BiSn2Y6Se3 [C2/m] by r2SCAN+rVV10 -> absorption cross section per unit volume of a small sphere in water from 400 to 700 nm 15 μm²/μm³, absorption cross section per unit volume of a small sphere in water from 700 to 1350 nm 7.2 μm²/μm³
ZnPd5Mg2B2 [P4/mbm] by r2SCAN meta-GGA -> absorption cross section per unit volume of a small sphere in water from 400 to 700 nm 27 μm²/μm³, absorption cross section per unit volume of a small sphere in water from 700 to 1350 nm 4.2 μm²/μm³
Ru2NbSc [Pmma] by r2SCAN meta-GGA -> absorption cross section per unit volume of a small sphere in water from 400 to 700 nm 8.6 μm²/μm³, absorption cross section per unit volume of a small sphere in water from 700 to 1350 nm 3.4 μm²/μm³
CuRu3Sc2 [R-3m] by r2SCAN meta-GGA -> absorption cross section per unit volume of a small sphere in water from 400 to 700 nm 11 μm²/μm³, absorption cross section per unit volume of a small sphere in water from 700 to 1350 nm 3.0 μm²/μm³
Al5CoZr [P4/mmm] by r2SCAN meta-GGA -> absorption cross section per unit volume of a small sphere in water from 400 to 700 nm 12 μm²/μm³, absorption cross section per unit volume of a small sphere in water from 700 to 1350 nm 6.3 μm²/μm³
Sn3GaPd4La2 [P-4m2] by r2SCAN meta-GGA -> absorption cross section per unit volume of a small sphere in water from 400 to 700 nm 27 μm²/μm³, absorption cross section per unit volume of a small sphere in water from 700 to 1350 nm 6.8 μm²/μm³
Au5Y4Ba [P4/mmm] by r2SCAN meta-GGA -> absorption cross section per unit volume of a small sphere in water from 400 to 700 nm 29 μm²/μm³, absorption cross section per unit volume of a small sphere in water from 700 to 1350 nm 7.2 μm²/μm³
Sn3InMg [Ama2] by r2SCAN meta-GGA -> absorption cross section per unit volume of a small sphere in water from 400 to 700 nm 9.7 μm²/μm³, absorption cross section per unit volume of a small sphere in water from 700 to 1350 nm 2.8 μm²/μm³
Ga2ZnAuLa [I-4m2] by r2SCAN meta-GGA -> absorption cross section per unit volume of a small sphere in water from 400 to 700 nm 17 μm²/μm³, absorption cross section per unit volume of a small sphere in water from 700 to 1350 nm 7.2 μm²/μm³
Bi2InAg [P4/mmm] by r2SCAN+rVV10 -> absorption cross section per unit volume of a small sphere in water from 400 to 700 nm 8.7 μm²/μm³, absorption cross section per unit volume of a small sphere in water from 700 to 1350 nm 3.8 μm²/μm³
ZnMg2La [F-43m] by r2SCAN meta-GGA -> absorption cross section per unit volume of a small sphere in water from 400 to 700 nm 13 μm²/μm³, absorption cross section per unit volume of a small sphere in water from 700 to 1350 nm 4.7 μm²/μm³
Ni2LaGe [Pmma] by r2SCAN meta-GGA -> absorption cross section per unit volume of a small sphere in water from 400 to 700 nm 20 μm²/μm³, absorption cross section per unit volume of a small sphere in water from 700 to 1350 nm 5.9 μm²/μm³
TiGeTe [P4/nmm] by r2SCAN+rVV10 -> absorption cross section per unit volume of a small sphere in water from 400 to 700 nm 10 μm²/μm³, absorption cross section per unit volume of a small sphere in water from 700 to 1350 nm 5.2 μm²/μm³
Sr4PdAg3 [Pmm2] by r2SCAN meta-GGA -> absorption cross section per unit volume of a small sphere in water from 400 to 700 nm 37 μm²/μm³, absorption cross section per unit volume of a small sphere in water from 700 to 1350 nm 8.4 μm²/μm³
YZn17Al [R3m] by r2SCAN meta-GGA -> absorption cross section per unit volume of a small sphere in water from 400 to 700 nm 7.8 μm²/μm³, absorption cross section per unit volume of a small sphere in water from 700 to 1350 nm 2.8 μm²/μm³
SnLa6S5 [C2/m] by r2SCAN+rVV10 -> absorption cross section per unit volume of a small sphere in water from 400 to 700 nm 23 μm²/μm³, absorption cross section per unit volume of a small sphere in water from 700 to 1350 nm 17 μm²/μm³